Computed values

amorphous Ga-Zn mixed oxide with a molar Ga-to-Zn ratio of 1:1, H atom (of a hydroxyl; nearest O at 0.997 and 1.69 Å; its O has Ga at 1.83 Å (which has 4 O), Zn at 2.03 Å (4 O)) at interstitial H (charge -1; as a hydroxyl; nearest metals Zn at 2.3 Å, Ga at 2.3 Å, Ga at 2.5 Å, Ga at 3.2 Å and Zn at 3.3 Å) by HSE06 on r2SCAN geometries (remark: such values missed their lab check, which had only other elements; a learned potential made the glass; it may ionize in a larger cell; metals trap two of the electrons, and in HSE06 such forms are almost never as stable as charge +1; includes a lasting rearrangement of the glass) => quadrupole coupling C_Q of ²H 0.200 MHz, field-gradient asymmetry η 0.17
amorphous InGaZnO4 cooled from the melt at 270 K/ps, In atom (neighbours O at 2.11, 2.20, 2.22 and 2.49 Å; nearest metal Zn at 2.80 Å; 3.05 Å from the defect) with the most spin in its sphere at an O vacancy holding one H (charge 0; as H on metal; the missing O was bonded to 2 In and 2 Zn; nearest metals Zn at 1.7 Å, Zn at 1.7 Å, In at 2.7 Å, Ga at 3.0 Å and In at 3.2 Å) by HSE06 on r2SCAN geometries (remark: a learned potential made the glass; the structure isn't a minimum in HSE06; it may ionize in a larger cell; this form is never the stable one in HSE06) => net s spin on the atom (in its PAW sphere) 0.216 electrons, net p spin on the atom (in its PAW sphere) 0.079 electrons, net d spin on the atom (in its PAW sphere) 0.003 electrons
Cl substituting for Co at the coincidence interface of Si-terminated CoSi2(111) with Ti(0001), one solute atom per 0.86 nm², matched at 7:12 surface cells, rotated by 10.9°, Ti strained by -2.2% and -2.2% by r²SCAN (remark: this method missed its lab check; an idealized interface, with no sites tried inside the Ti; the partner has distorted; the fracture surfaces are metastable; a lower, rearranged form isn't counted; the host has moments that may be an artifact; the interface was relaxed in a higher electronic state; the conductor would break within itself first) => Rice-Wang change in the work of separation per solute atom (negative if embrittling) (solute on the Ti fracture surface) -5.06 eV, change in the work of separation per area (solute on the Ti fracture surface) -0.95 J/m²
TiN(001)/m-ZrO2(010)/TiN(001) stack with 5.5 extra O atoms per nm², O atom (bonded to 1 H at 1.02 Å, 1 Ti at 2.02 Å and 1 Zr at 2.06 Å; bonded to the added H; 2.0 Å into the monoclinic ZrO2(010) from the electrode's outer plane) at H on O's site (2.0 Å into the monoclinic ZrO2(010) from the electrode's outer plane) in a stack by r2SCAN ΔSCF (remark: atoms' shifts narrowly missed their lab check; one small model of the interface; includes a wider rearrangement of the stack; atoms move off their sites; the shift's zero is unsure by a few tenths of an eV) => core-level O 1s binding-energy shift (relative to the mean line 3 to 5.5 Å from the metal in the monoclinic ZrO2(010) without the defect) 0.44 eV
interstitial F in amorphous In-Ga-Zn oxide (In:Ga:Zn = 5:1:6), at a site where it rests at charge -1 as a fluoride ion, with F bonded to Zn at 2.20 Å, In at 2.21 Å, In at 2.26 Å, Fermi level at the conduction band minimum, against ½F2 by HSE (remark: a learned potential made the glass; not checked against measurements; one site in one model; includes a lasting rearrangement of the glass) => formation energy (charge -1) -2.83 eV
a-Ga2O3:O_i, at a site where it rests at charge 0 as a peroxide ion, with O bonded to Ga at 1.93 Å, Ga at 1.95 Å, and O bonded to Ga at 1.93 Å, Fermi level at the conduction band minimum, against ½O2 by DD-PBE0 (remark: a learned potential made the glass; not checked against measurements, and a related check on crystals missed; a single hole may be bound too weakly; one site in one model) => formation energy (charge -1) -0.53 eV
OH adsorbed on Al/Co-terminated CoAl(110), 0.91 nm² cell by rev-vdW-DF2 (remark: not checked against measurements; the surface itself rearranges; lies above a mixture of thinner and denser layers in rev-vdW-DF2) => mean formation energy per adsorbate (11.0 per nm², against H2O(g) and H2(g)) -0.84 eV
single Ag adatom on clean α-Al2O3(0001), unreacted with the surface by HSE06+D3(BJ)//r2SCAN+rVV10 (remark: the same calculation in r2SCAN+rVV10 missed its lab check) => binding energy against the free atom (positive if bound) 0.74 eV
Al adatom on Al-terminated fluorite PtAl2(111), ideal cut, lowest-energy termination by r²SCAN (remark: not checked against measurements) => effective formation energy (against the bulk, stoichiometric crystal at 300 °C) 0.31 eV
polar orthorhombic (Pca21) HfO2 with Y on 6.25% of the cation sites and F on 3.12% of the anion sites, stress-free, one quasi-random Hf30Y2O62F2 cell, lowest unconstrained path found for polarization reversal in 32 formula units by HSE06 on r2SCAN+rVV10 geometries => calculated band gap (at the transition state) 6.18 eV
reaction TaCl2(NH2)(g) + e⁻ → TaCl(NH2)(g) + Cl⁻(g) by ωB97M-V//ωB97X-D3(BJ) (remark: not checked against measurements; a ground state's spin is unsure; spin-contaminated) => thermochemical threshold energy at 0 K 1.31 eV
the aqueous cleavage of the Si-N bond of Si(NH2)2(OH)-NHSiH3 (a cluster model of silicon nitride) by water (helped by NH3), 3 further explicit waters, etchant at 1 mol/L, associative path by LC-ωPBE-D3(BJ)/SMD//B3LYP-D4 (remark: this method missed its lab check; the change with temperature is unreliable; ωB97M-V's Si-N barriers are far below those from measured etch rates) => log10 of the Eyring rate per bond in s⁻¹ (80 °C, 1 mol/L of etchant) 3.2
amorphous In-Ga-Zn oxide (In:Ga:Zn = 1:3:2), nearest metal to an H on metal at an O vacancy holding one H (charge -1; with two electrons trapped on metals) by LAK ΔSCF on r2SCAN geometries (remark: not checked against measurements; a learned potential made the glass; some sites may ionize in a larger cell; some sites include a lasting rearrangement of the glass; most sites are probably less stable than at charge +1) => scatter (1σ) of the core-level Ga 2p binding-energy shift (over 10 sites where that is Ga) 0.22 eV
unsupported 4-cation-layer slab model of the rutile (P42/mnm) GeO2 (110) surface, 2×1 cell, with 1 H2O taken up on each face per 36 Å² cell by r2SCAN+rVV10 (remark: not checked against measurements) => change from the bulk in the spacing between cation layers 1 and 2 (counted from the surface, mean of both faces) 0.6 %, change from the bulk in the spacing between cation layers 2 and 3 (counted from the surface, mean of both faces) 0.3 %
cluster of 6 Ag atoms on the bare TaC(100) surface, lowest flat-lying form by r2SCAN+rVV10 => shortest Ag-Ag distance within the cluster 2.76 Å, shortest distance to a surface C atom 2.51 Å, net Bader charge on the cluster -0.54 e, net Hirshfeld spin moment on the cluster 0.0 μB, adhesion energy against the free cluster frozen in this shape (positive if bound) 6.83 eV
amorphous Al2O3 film on amorphous InGaZn4O7, Zn atom (bonded to 3 O at 1.98 to 2.12 Å and 1 C at 2.00 Å; bonded to the added C; 3.6 Å into the amorphous InGaZn4O7 from the interface) at C on O's site with added H (charge -1; 1.6 Å into the amorphous InGaZn4O7 from the interface) in a stack by r2SCAN ΔSCF on HSE06 geometries (remark: atoms' shifts narrowly missed their lab check; one small model of the interface; a lower structure may be missing) => core-level Zn 2p binding-energy shift (relative to the same atom without the defect) -0.49 eV
one absorbed water molecule (undissociated or split into a hydroxyl pair) in an amorphous oxide with cation ratio In:Ga:Zn = 10:1:1, at a site beside a void where it rests at charge 0 as two hydroxyls, with O bonded to In at 2.18 Å, In at 2.29 Å, In at 2.45 Å, and O bonded to Zn at 2.07 Å, In at 2.29 Å, In at 2.44 Å by DD-PBE0 (remark: a learned potential made the glass; not checked against measurements, and a related check on crystals missed; one site in one model; includes a lasting rearrangement of the glass) => energy as two hydroxyls less that as the whole molecule -0.76 eV
amorphous Si2N2O surface (NH2: 1.7 nm⁻², OH: 3.4 nm⁻², NH: 3.4 nm⁻²) with adsorbed HfCl4, coverage 0.85 per nm², intact by RPBE-D3//r2SCAN+rVV10 (remark: not checked against measurements; one small patch, and a learned potential made the glass; the surface is metastable, as it has a lower form) => adsorption energy (negative if bound) -1.48 eV
low quartz (SiO2), interstitial Fe (Fe_i) diffusion, path: the lowest for long-range travel along one line, charge +1 by HSE (remark: the supercell may bias an open shell's anisotropy; not checked against measurements) => slope of the migration barrier with tensile biaxial strain in the (001) plane 18 meV/%, slope of the migration barrier with tensile strain under uniaxial stress along [100] (minimum over orientations) -5 meV/%, slope of the migration barrier with tensile strain under uniaxial stress along [100] (maximum over orientations) 32 meV/%
gaseous Co(allyl)(CO)⁺, doublet, cation of: (allyl)(carbonyl)cobalt by r2SCAN-D4//ωB97X-D3(BJ) => electronic energy of the quartet relative to the doublet 0.46 eV
anatase TiO2 with 4 F for O and 1 Ti vacancy in 16 formula units, lowest arrangement found, stress-free, space group C2 by r2SCAN+rVV10 (remark: not checked against measurements) => mean bond length of Ti 1.937 Å, effective coordination number of Ti 5.9
polar orthorhombic (Pca21) Hf0.5Zr0.5O2 with Mg on 3.12% of the cation sites and compensating vacancies on 1.56% of the O sites, (001) film at -2% biaxial strain, one quasi-random Zr16Hf15MgO63 cell, uniform polarization reversal with oxygen crossing the cation planes, through Pbcm by r2SCAN+rVV10 => volume per cation site (at the transition state) 32.43 Å³, calculated band gap (at the transition state) 3.89 eV
Si(100)-(2×1):F with one F on each dimer atom, etch step (*Si)SiF3 + F(g) → *Si• + SiF4(g) (F• breaking the last Si-Si back bond; once the site has reacted with 2 F2), 1.18 nm² cell by HSE06-D3(BJ)//r2SCAN+rVV10 (remark: this method missed its lab check on barriers; its electronic state is in doubt; no saddle was found; semilocal DFT tends to lower or remove radicals' barriers) => overall barrier (largest rise from any state to a later one, desorption included) 0.40 eV
amorphous 1:1:2 indium-gallium-zinc oxide, Zn atom (bonded to 4 O at 1.91 to 2.09 Å), defect-free, quenched sample 2 by r²SCAN (remark: such values missed their lab check; a learned potential made the glass; the sign means little, as η is near 1) => quadrupole coupling C_Q of ⁶⁷Zn 28.6 MHz, field-gradient asymmetry η 0.92
amorphous HfO2 with 6.7 OH per nm², reaction [C4H10O3P]* + Ru(tmm)(CO)3 → [C4H10O3P]Ru(tmm)(CO)2* + CO (Ru(tmm)(CO)3 = tricarbonyl(trimethylenemethane)ruthenium) at a full inhibitor layer of butylphosphonic acid (bound by BuPO3H2 + OH* → PC4H10O3* + H2O; 3.3 per nm²), less one molecule per cell,, 1.19 nm² cell by rev-vdW-DF2//r2SCAN+rVV10 (remark: not checked against measurements; one patch of a glass that a learned potential made) => reaction energy (from the separated reactants to the adsorbed products) 0.77 eV
gas-phase reaction Zn(C2H5)(dmap) → Zn(dmap) + C2H5, dmap: 1-dimethylamino-2-propoxide by a collision-limit estimate on r2SCAN-D4//PBE0-D3(BJ) with Lindemann falloff (remark: not checked against measurements) => log10 of an upper bound on the rate constant in s⁻¹ (300 °C, in 100 Pa of N2) -4.0
amorphous 2:2:1 indium-gallium-zinc oxide, O atom (bonded to 1 In and 2 Ga at 1.83 to 2.12 Å), defect-free, quenched sample 7 by r2SCAN with semicore states (remark: such values missed their lab check; a learned potential made the glass) => quadrupole coupling C_Q of ¹⁷O 4.56 MHz
pair of neutral Kr and Te atoms in vacuum, lowest electronic state found by scalar-relativistic r2SCAN => highest occupied orbital energy (0.7 Å apart) -3.82 eV, highest occupied orbital energy (0.8 Å apart) -3.79 eV, highest occupied orbital energy (0.9 Å apart) -3.91 eV, highest occupied orbital energy (1 Å apart) -4.06 eV, highest occupied orbital energy (1.1 Å apart) -4.16 eV, highest occupied orbital energy (1.2 Å apart) -4.22 eV
one chlorine atom per cell adsorbed on CsCl-type NiAl(110), 93 Å² surface cell by r²SCAN => mean Al-Cl bond length between added atoms and the substrate 2.32 Å, mean Ni-Cl bond length between added atoms and the substrate 2.45 Å
4H-SiC (P63mc), interstitial N, 4H polytype, charge +2, spin 1/2, about Cs symmetry, nucleus: C with 4 Si at 1.83 to 1.90 Å, 2.71 Å from the atom with the most spin, mean of 2 alike by r2SCAN on HSE06 geometries => net spin on the atom (in its Voronoi cell) 0.018 electrons
gas-phase ion-pair formation e⁻ + Bi(NMe2)3 → Bi(NMe2)2⁺ + NMe2⁻ + e⁻ by B2GP-PLYP-D3(BJ)//ωB97X-D3(BJ) (remark: not checked against measurements) => thermochemical threshold energy at 0 K 7.51 eV
hexagonal NbSi2 (P6222), antisite mixing between the sublattices, long-range order parameter 0.76, where 1 is ordered and 0 random by GGA-PBEsol => density 5.57 g/cm³, volume change from the perfect crystal with as many sites (uncertain by 0.5 points or more) 2.6 %